Calculated properties

According to r²SCAN+U, the (112) surface plane of NiSO4 (Cmcm) has a surface energy of 0.65 J/m².

At the r2SCAN level, the (101) surface plane of MnIrO4 (I4_1md) (remark: may be polar) shows a surface energy of 1.88 J/m².

According to AFQMC on cohesion (against r²SCAN), KLiBeO2 (C2/c) has a correction by AFQMC to the cohesive energy of -0.02 eV per atom.

According to HSE06, Y2SiTe (R-3m) has a theoretical band gap of 0.00 eV.